Simulation summary

Ba3Cu2Zn4 in P-6m2; DFT (r2SCAN); width of the hyperbolic frequency range 0.00 eV; average interband contribution to Im(ε) in the 800–2500 nm range 37
Cs2NaAsCl6 in Fm-3m; r²SCAN+rVV10; minimum arsenic–chlorine bond distance d_min 2.49 Å; minimum sodium–chlorine bond distance d_min 2.72 Å; minimum cesium–chlorine bond distance d_min 3.69 Å
BaCaTi2N4 in P4mm; DFT (r2SCAN); electron density-of-states effective mass 1.1 m₀; effective density of states at the conduction band edge at 300 K 2.8e+19 cm⁻³; gap to the next-higher conduction band 1.27 eV; hole mass 1.0 m₀; valence-band density-of-states effective mass 3.4 m₀; valence band effective density of states Nv at 300 K 1.6e+20 cm⁻³
C10H14O4 in C2; r²SCAN+rVV10; average volume per atom 7.8 A^3/atom
Ni2Au2In in P4/mbm; DFT (r2SCAN); per-atom electron population of the occupied Ni(3d) states 9.0; occupied Ni 3d band center relative to the Fermi level -1.33 eV; per-atom electron population of the occupied Au(5d) states 9.7; occupied Au 5d band center relative to the Fermi level -4.53 eV; per-atom electron population of the occupied In(5s) states 1.3; occupied In 5s band center relative to the Fermi level -6.08 eV
Fr2KVF6 in R-3m; r²SCAN+U; magnitude of ms(V) with SOC 1.55 μ_B; total spin magnetic moment with spin-orbit coupling 2.00 μB per formula unit
Zr4CoRu3 in P4/mmm; DFT (r2SCAN); interband part of Im ε(ω) at a photon energy of 3 eV 20; interband part of Im ε(ω) at a photon energy of 5 eV 13
ScZrCoRh in F-43m; DFT (r2SCAN); interband part of Im ε(ω) at a photon energy of 3 eV 15; interband part of Im ε(ω) at a photon energy of 5 eV 13